| Crystal | System | Functional | Remark | Minimum segregation energy over all sites, relative to a substitutional site in bulk TiSi₂ (negative if bound) [eV] |
|---|---|---|---|---|
| substitutional Mn on a Ti site at the C54 TiSi₂(001)/Si-terminated 3C-SiC(111) coincidence interface | solute density one per 0.59 nm², 3:7 coincidence cell, 10.7° rotation, SiC strained by 1.6% and 1%, cell setting with a shortest and c longest | r²SCAN | not checked against measurements; an idealized interface, with no sites tried inside the SiC | -0.76 |